Computed values

Q: What does DFT (PBEsol) give for Al3B4Sb5As2 (space group No. 44)?
A: The volume is 21 Å³/atom.